* CH3C(CH3)NCH adsorbed on Si-terminated CoSi2(111): rev-vdW-DF2 shortest adsorbate-to-substrate C–Si bond distance 1.92 Å, shortest adsorbate-to-substrate C–Co bond distance 2.02 Å, shortest adsorbate-to-substrate N–Si bond distance 1.91 Å, longest C-N bond length in the adsorbate 1.44 Å, r(C–C) within the adsorbate 1.49 Å
* CH3CCH2 adsorbate on NiSi2(111), Si-terminated: rev-vdW-DF2 shortest adsorbate-to-substrate C–Si bond distance 1.90 Å, longest C-H bond length in the adsorbate 1.10 Å, longest C–C bond in the adsorbed species 1.50 Å
* Si-terminated MoSi2(10-11) slab (hexagonal bulk structure) with CHCHCHC adsorbed: rev-vdW-DF2 shortest adsorbate-to-substrate C–Si bond distance 1.85 Å, shortest adsorbate-to-substrate C–Mo bond distance 2.30 Å, longest C–C bond in the adsorbed species 1.51 Å, longest C-H bond length in the adsorbate 1.10 Å
* C2H5 adsorbate on Mo3Si(110), Si-terminated: rev-vdW-DF2 shortest adsorbate-to-substrate C–Si bond distance 1.93 Å, C–H bond distance in the adsorbate 1.10 Å, r(C–C) within the adsorbate 1.53 Å
* CH2C adspecies on the Si-terminated (011) surface of PtSi (cell axes b < a < c): rev-vdW-DF2 (remark: the surface itself rearranges) shortest adsorbate-to-substrate C–Si bond distance 1.91 Å, r(C–C) within the adsorbate 1.34 Å, C–H bond distance in the adsorbate 1.09 Å
* cyclo[CH(SiI3)CHCHCHCH] adsorbed on Ni/Si-terminated NiSi(111): rev-vdW-DF2 shortest adsorbate-to-substrate C–Si bond distance 1.93 Å, shortest adsorbate-to-substrate C–Ni bond distance 2.21 Å, longest I-Si bond length in the adsorbate 2.47 Å, Si–C bond distance in the adsorbate 1.89 Å, longest C–C bond in the adsorbed species 1.55 Å
* CHNH(ads) on the mixed Si–Ti termination of C54-TiSi2(131) (unit cell edges a < b < c): rev-vdW-DF2 shortest adsorbate-to-substrate C–Si bond distance 1.85 Å, shortest adsorbate-to-substrate C–Ti bond distance 2.31 Å, shortest adsorbate-to-substrate N–Si bond distance 1.84 Å, shortest adsorbate-to-substrate N–Ti bond distance 2.27 Å, C–H bond distance in the adsorbate 1.09 Å, C–N bond distance in the adsorbate 1.38 Å
* CHCHCHCHCH adsorbate on TaSi2(10-12), Si-terminated: rev-vdW-DF2 shortest adsorbate-to-substrate C–Si bond distance 1.86 Å, shortest adsorbate-to-substrate C–Ta bond distance 2.38 Å, longest C–C bond in the adsorbed species 1.45 Å